Simulation summary

- ZrHfZn (space group I4mm): r²SCAN+SOC near-Fermi-level density of states (DOS, window half-width ≈ 0.2 eV) 0.751 states/eV per atom, Fermi velocity averaged over the Fermi surface 3.726 10⁵ m/s
- Al2GeS (space group I-42d): PBE0+SOC calculated bandgap energy 2.43 eV